compound	symmetry	functional	result
V₂MnN₃	R3̄m, no. 166	PBE	G 214 GPa; modulus of elasticity in tension 520 GPa
PdTl₂I₄Cl₂	Pc, no. 7	HSE06	calculated Eg (direct) 1.04 eV
OsSbSe	P2₁/c, no. 14	r2SCAN+rVV10	atomic volume 20.0 Å³ per atom
NaMgN	P4/nmm	r2SCAN	calculated density 2.51 g/cm^3; formation energy ΔEcp relative to the most competing phases 86 meV/atom; E_coh per atom 2.97 eV per atom